Calculated properties

PET-MAD-S 1.6 (machine-learned potential) predicts that In3Al2B2N7 (space group I4mm) has an enthalpy of formation of -0.11 eV per atom.
rSCAN predicts that TiMoTaC3 (space group P3m1) (remark: doubtful: it includes the strain energy of another functional's geometry) has an enthalpy of formation of -0.61 eV per atom.